Calculated properties

Within the RPA on parting layers (on PBEsol's orbitals, with r2SCAN+rVV10's spacing and relaxation), monoclinic TlGaO$_2$(OH)$_2$ (Cm) is found to have a RPA exfoliation energy of 62.5 meV/Å².
monoclinic LiSn$_2$O$_3$(OH)$_3$ (Cm) was studied in the RPA on parting layers (on PBEsol's orbitals, with r2SCAN+rVV10's spacing and relaxation), where its RPA exfoliation energy equals 60.4 meV/Å².
Within the RPA on parting layers (on PBEsol's orbitals, with r2SCAN+rVV10's spacing and relaxation), NbV3O10 (P-4m2) is found to have a RPA exfoliation energy of 19.9 meV/Å².
alpha-NaOH (Cmcm) was studied in the RPA on parting layers (on PBEsol's orbitals, with r2SCAN+rVV10's spacing and relaxation), where its RPA exfoliation energy equals 6.5 meV/Å².
Within the RPA on parting layers (on PBEsol's orbitals, with r2SCAN+D4's spacing and relaxation), trigonal CdS$_2$O$_6$F$_2$ (P$\bar{3}$) is found to have a RPA exfoliation energy of 6.8 meV/Å².
BiScO2(OH)2 (Cm) was studied in the RPA on parting layers (on PBEsol's orbitals, with r2SCAN+D4's spacing and relaxation), where its RPA exfoliation energy equals 48.3 meV/Å².
monoclinic WRe$_3$ON$_7$H$_4$ (Pm) was studied in the RPA on parting layers (on PBEsol's orbitals, with r2SCAN+rVV10's spacing and relaxation), where its RPA exfoliation energy equals 54.2 meV/Å².
trigonal NaSiO(OH)$_3$ (P$\bar{3}$1c) was studied in the RPA on parting layers (on PBEsol's orbitals, with r2SCAN+rVV10's spacing and relaxation), where its RPA exfoliation energy equals 154.6 meV/Å².
Within the RPA on parting layers (on PBEsol's orbitals, with r2SCAN's spacing and relaxation), orthorhombic LiSbS$_2$ (Pnma) is found to have a RPA exfoliation energy of 45.8 meV/Å².
Within the RPA on parting layers (on PBEsol's orbitals, with r2SCAN+rVV10's spacing and relaxation), hexagonal LiSnN (P6$_3$mc) is found to have a RPA exfoliation energy of 60.7 meV/Å².
Li2Ge(OH)6 (P-3) was studied in the RPA on parting layers (on PBEsol's orbitals, with r2SCAN+rVV10's spacing and relaxation), where its RPA exfoliation energy equals 26.3 meV/Å².
Within the RPA on parting layers (on PBEsol's orbitals, with r2SCAN+rVV10's spacing and relaxation), rhombohedral TaN$_2$H (R3m) is found to have a RPA exfoliation energy of 35.3 meV/Å².